Simulation summary

crystal & method & unrelaxed work of separation W$_{sep}$ [J/m2] & vertical distance between the monolayer and the surface [angstrom] & work function Φ of the contact [eV] & ΔE$_{vac}$ on adding the sheet [eV] \\
\hline
ML SnO on a Ni (111) electrode & r2SCAN+rVV10 & 1.788 & 2.206 & 5.023 & -1.125 \\